At the GGA-PBEsol level, the band of the Si-H stretch of SiH bonded to three Si (one mode per cell) at the reacting site after the step SiH2Cl2(g) → SiHCl2* + H* (at two bonded surface atoms (bare Ge and bare Ge)) on Si(110) covered with hydrogen except at the reacting site (slab model with a cell area of 1.3 nm²) (remark: the product may have lower forms) shows a harmonic frequency of 2099 cm^-1.